Computed values

LaPtSi (I4_1md, no. 109) by PBEsol with the coupling to phonons → electronic specific heat coefficient γ 8.54 mJ/(mol K²)
RhTe2 (rhodium ditelluride) (Pa-3, no. 205) by PBEsol with the coupling to phonons → electronic specific heat coefficient γ 7.67 mJ/(mol K²)
LiIrBe2 (Fm-3m, no. 225) by PBEsol with the coupling to phonons → electronic specific heat coefficient γ 3.33 mJ/(mol K²)
Sr5Ga5Si3H2 (R3m) by PBEsol with the coupling to phonons → electronic specific heat coefficient γ 18.98 mJ/(mol K²)
CuTeSe (Pmn2_1, no. 31) by PBEsol with the coupling to phonons → electronic specific heat coefficient γ 5.35 mJ/(mol K²)
CuS2 (copper disulfide) (Pnnm, no. 58) by PBEsol with the coupling to phonons → electronic specific heat coefficient γ 4.16 mJ/(mol K²)
YAgSb2 (P4/nmm, no. 129) by PBEsol with the coupling to phonons → electronic specific heat coefficient γ 3.87 mJ/(mol K²)
SrAu2 (Imma) by PBEsol with the coupling to phonons → electronic specific heat coefficient γ 2.64 mJ/(mol K²)
C14 Laves phase ThTc2 by PBEsol with the coupling to phonons → electronic specific heat coefficient γ 9.39 mJ/(mol K²)
TlIn3Te2 (P3m1, no. 156) by PBEsol with the coupling to phonons → electronic specific heat coefficient γ 6.35 mJ/(mol K²)
LaY (R-3m, no. 166) by PBEsol with the coupling to phonons → electronic specific heat coefficient γ 13.79 mJ/(mol K²)
MoReRh2 (P4/mmm, no. 123) by PBEsol with the coupling to phonons → electronic specific heat coefficient γ 12.93 mJ/(mol K²)
Li2PdAl (F-43m, no. 216) by PBEsol with the coupling to phonons → electronic specific heat coefficient γ 4.68 mJ/(mol K²)
InPb2Sn2 (I4/mmm) by PBEsol with the coupling to phonons → electronic specific heat coefficient γ 14.39 mJ/(mol K²)
Y2MgTlPb2 (Immm, no. 71) by PBEsol with the coupling to phonons → electronic specific heat coefficient γ 8.70 mJ/(mol K²)
Na2CdPb (F-43m, no. 216) by PBEsol with the coupling to phonons → electronic specific heat coefficient γ 1.94 mJ/(mol K²)